First-principles data

non-crystalline In–Ga–Zn oxide with [In]:[Ga]:[Zn] = 1:3:6, O atom (of a hydroxyl; neighbours Zn at 1.94 Å (which has 4 O), Zn at 1.99 Å (5 O), Zn at 2.07 Å (5 O); H at 0.991 Å; 0.99 Å from the defect) at interstitial H (charge +1; as a hydroxyl; nearest metals Zn at 2.3 Å, Zn at 2.4 Å, Zn at 2.5 Å, Ga at 2.8 Å and Zn at 2.8 Å), convolved with a 1 eV broadening function, energies calibrated on the observed peak of ZnO; r²SCAN with half a core hole (remark: such values missed their lab check; a learned potential made the glass); onset of the O K-edge absorption (where the cross-section reaches 0.25 Mb) 534.07 eV; centroid of the O K-edge absorption (over 528 to 548 eV) 540.52 eV; peak energy of the O K-edge absorption (1st of 4 peaks) 537.3 eV; peak energy of the O K-edge absorption (2nd of 4 peaks) 540.0 eV; peak energy of the O K-edge absorption (3rd of 4 peaks) 542.2 eV; peak energy of the O K-edge absorption (4th of 4 peaks) 546.3 eV
sulfur-doped 2H-WSe<sub>2</sub> (P63/mmc) at a doping concentration of 2.0×10²¹ cm⁻³ (6.25% of Se sites), bulk layered material, ordered neutral dopants, lattice constants fixed at pristine r2SCAN+rVV10 values, SOC neglected; TASK on r²SCAN+rVV10 geometries (remark: not checked against measurements); number of free carriers per dopant in the host's bands 0.00
gas-phase protonolysis TS for Rh(OH)<sub>2</sub>Cl + H<sub>2</sub>O → Rh(OH)<sub>3</sub> + HCl, singlet pathway; ωB97X-D3(BJ); Rh-Cl distance (breaking bond) 2.51 Å; Rh-Cl Mayer bond order (breaking bond) 0.48; H-O distance (breaking bond) 1.44 Å; H-O Mayer bond order (breaking bond) 0.21; Rh-O distance (forming bond) 1.92 Å; Rh-O Mayer bond order (forming bond) 0.77
rhombohedral perovskite LaAlO<sub>3</sub>, vanadium substituting for Al, net spin moment: 0 μB for charge +2, 1 μB for charge +1; DD-r²SCAN + one-dimensional multiphonon theory with HSE06 coupling (remark: depends on where the coupling is taken; such values missed their lab check badly, and real capture can be far faster); direct multiphonon capture cross-section at 300 K (hole capture at charge +1) 2.3e-21 cm²
non-crystalline In–Ga–Zn oxide with [In]:[Ga]:[Zn] = 3:1:1, O atom (bonded to 3 In and 1 Zn; 3.24 Å from the defect) at an O vacancy with one H 3.9 Å away (charge +1; as H on metal; the missing O was bonded to 1 In and 3 Zn; the metals nearest to the vacant site are Zn at 2.0 Å, Zn at 2.1 Å, Zn at 2.4 Å, In at 2.5 Å and In at 3.0 Å); LAK on r²SCAN geometries (remark: such values missed their lab check; a learned potential made the glass); quadrupole coupling C_Q of ¹⁷O -1.95 MHz
initially clean Si(100)-p(2×2) (asymmetric dimers) with 1.7 HCl/nm² added, recoil ejection of H from the surface, H atom 0.51 Å below the topmost atom, with 1 H-Si bond to the surface, 3.706 eV recoil along the outward surface normal, 1.18 nm² cell, 0 K, single trajectory; r²SCAN molecular dynamics; force pulling the H back (at 2.14 fs) 2.93 eV/Å; force pulling the H back (at 4.94 fs) 2.41 eV/Å; force pulling the H back (at 9.17 fs) 0.80 eV/Å; force pulling the H back (at 15.19 fs) 0.32 eV/Å
RhSi [Pnma], Al substituting for Rh (Al<sub>Rh</sub>); r2SCAN; Bader charge of Al 2.09 e; magnetic moment of Al 0 μB; relaxation volume 3.3 Å³; shortest Al-Si distance 2.50 Å; shortest Al-Rh distance 2.71 Å
a shorted capacitor of tetragonal (P4mm) PbTiO3 (001) between Pt(001) electrodes, 17 cation planes thick, ending in TiO2, fcc Pt strained to fit the film, abrupt single-domain model, with Al in place of all the outermost cations at its top interface, polarized toward the top interface, reached by spontaneous reversal from the opposite polarity; TASK on r²SCAN+rVV10 geometries (remark: the same calculation in HSE06 missed its lab check; carriers spilled into the film in r2SCAN+rVV10, so barriers and fields reflect a pinned band edge, not the interface); electron barrier (interface that the polarization points away from) 0.90 eV; electron barrier (interface that the polarization points toward) -0.04 eV; hole barrier (interface that the polarization points away from) 1.61 eV; hole barrier (interface that the polarization points toward) 2.55 eV
gas-phase reaction e + PtCl2(CO)2 → PtCl(CO)2 + Cl⁺ + 2e; CCSD(T)//ωB97X-D3(BJ) (remark: not checked against measurements); thermochemical threshold energy at 0 K 16.26 eV
reaction Rh(C2H4)2(acac)* → Rh(C2H4)(acac)* + C2H4* on Rh(111) precovered with 1.3 acac per nm², 1.57 nm² cell, acac: acetylacetonate; rev-vdW-DF2 (remark: DFT didn't follow the whole path); Rh-C distance in the transition state (breaking bond) 2.96 Å; magnitude of the transition state's imaginary frequency (rigid slab) 104 cm-1; net Bader charge on the adsorbate in the transition state -0.33 e; zero-point correction to the forward barrier -0.10 eV
borophosphosilicate glass with three B and two P to 14 Si (modelled as Si28B6P4O75), reaction P=O + H2 → P(H)-OH of one molecule with one P=O bond, at one 1.45 Å bond picked as typical, with the attacked P bonded to O at 1.45, O at 1.57, O at 1.57 and O at 1.58 Å, and the double bond's O to 1 P, with the molecule beside it, before it reacts; r²SCAN+rVV10 (remark: the glass is a bond-switching model); Bader charge of the attacked P 3.77 e; Bader charge of the double bond's O -1.46 e; Bader charge of the molecule's attacking H -0.04 e; Bader charge of the transferred H 0.04 e
amorphous Ga-Zn oxide (Ga:Zn = 1:2), Zn atom (bonded to 4 O; 3.96 Å from the defect) at an O vacancy (charge +2; the missing O was bonded to 1 Ga and 3 Zn; nearest metals Ga at 2.1 Å, Zn at 2.3 Å, Zn at 2.4 Å, Zn at 2.5 Å and Zn at 3.2 Å); HSE06 on r²SCAN geometries (remark: such values missed their lab check; a learned potential made the glass); quadrupole coupling C_Q of ⁶⁷Zn -13.0 MHz